r²SCAN predicts that La5Ag (P4/mmm) has a bulk modulus B of 30 GPa.
r2SCAN+U gives tetragonal MnFe₂F₈ (#121) a bulk modulus B of 108 GPa.
r2SCAN+rVV10 predicts that monoclinic Ca₃Al₂Sb₄ (#15) has a bulk modulus B of 42 GPa.
r²SCAN gives orthorhombic CaC₂O₄ (#53) a bulk modulus B of 52 GPa.
r²SCAN gives rhombohedral MgCdO₂ (#160) a bulk modulus B of 111 GPa.
r²SCAN gives orthorhombic CaLaRh₂Al (#44) a bulk modulus B of 83 GPa.
r²SCAN predicts that hexagonal DyCuPb (#194) has a bulk modulus B of 77 GPa.
r²SCAN predicts that orthorhombic LaZn₂Al₄ (#65) has a bulk modulus B of 80 GPa.
r²SCAN predicts that tetragonal LaAgOTe (#129) has a bulk modulus B of 67 GPa.
r²SCAN gives Ti2W2Rh (I4/mmm) a bulk modulus B of 226 GPa.
r²SCAN predicts that tetragonal La₂TiZnSb₂O₂ (#115) has a bulk modulus B of 69 GPa.
r²SCAN predicts that hexagonal SrPt₃Ag₂ (#191) has a bulk modulus B of 132 GPa.
r2SCAN+U gives rhombohedral YBiCr₂O₆ (#146) a bulk modulus B of 157 GPa.
r²SCAN gives Ti3Co2Pt (P4/mmm) a bulk modulus B of 174 GPa.
r²SCAN predicts that cubic TiTaMoRu (#216) has a bulk modulus B of 232 GPa.
r²SCAN gives trigonal Ba₃YBi₂O₉ (#164) a bulk modulus B of 124 GPa.